Simulation summary

Calculations on Cr2P3 [C2/m] with r²SCAN yield a maximum ρλ over the transport axes of 99.5 ×10⁻¹⁶ Ω m².
Calculations on PdCuAg2 [P4/mmm] with r²SCAN yield a maximum ρλ over the transport axes of 10.7 ×10⁻¹⁶ Ω m².
Calculations on Ti4NbRh3 [P4/mmm] with r²SCAN yield a maximum ρλ over the transport axes of 26.8 ×10⁻¹⁶ Ω m².
Calculations on BaBi2Sb [P4/mmm] with r2SCAN+rVV10 yield a maximum ρλ over the transport axes of 13.8 ×10⁻¹⁶ Ω m².
With r²SCAN, we obtain for YFeRhSi2 [I-4m2] a maximum ρλ over the transport axes of 23.5 ×10⁻¹⁶ Ω m².
Calculations on Pd8As2S [C2/m] with r²SCAN yield a maximum ρλ over the transport axes of 23.8 ×10⁻¹⁶ Ω m².
With r²SCAN, we obtain for Sc2IrAl [P4/mmm] a maximum ρλ over the transport axes of 20.1 ×10⁻¹⁶ Ω m².
With r²SCAN, we obtain for ScPd2AgGa2 [P-3m1] a maximum ρλ over the transport axes of 14.1 ×10⁻¹⁶ Ω m².